{"formula": "W7Ge3", "sg": "No. 123", "xc": "r2SCAN", "volume per atom [Å³ per atom]": 16.4}
{"formula": "TaV2Mo2C3", "sg": "No. 139", "xc": "PBEsol", "volume per atom [Å³ per atom]": 11.3}